DFT results

* VTa5C6 (100) surface (space group No. 12), thickness t = 6.6 Å: PBE density of states within about 0.2 eV of the Fermi level 0.401 states/eV per atom
* molybdenum (Mo), (111) surface, thickness t = 10.0 Å: PBE density of states within about 0.2 eV of the Fermi level 0.821 states/eV per atom
* In2Au, (111)-cut slab, ~11 Å thick, outermost In replaced by Al: r²SCAN density of states within about 0.2 eV of the Fermi level 0.389 states/eV per atom
* ordered W0.5Mo0.5Si2, (100)-cut slab, ~8 Å thick ({001} of the parent tetragonal lattice), outermost Si replaced by Al: WC density of states within about 0.2 eV of the Fermi level 0.773 states/eV per atom
* alpha-titanium: LDA density of states within about 0.2 eV of the Fermi level 1.082 states/eV per atom, mean Fermi velocity 2.702 10⁵ m/s
* hcp scandium: PBEsol density of states within about 0.2 eV of the Fermi level 1.921 states/eV per atom, mean Fermi velocity 2.434 10⁵ m/s
* AlRe2B2 (110) surface (space group No. 65), thickness t = 5.8 Å: PBE density of states within about 0.2 eV of the Fermi level 0.783 states/eV per atom
* MoWGeSi3 (010) surface (space group No. 38), thickness t = 4.6 Å: PBEsol density of states within about 0.2 eV of the Fermi level 0.674 states/eV per atom